We ran PBEsol on GaAl3N3As [Pm] (+0.8% uniaxial strain along [100]) and found that its average volume per atom is 13 Å³ per atom.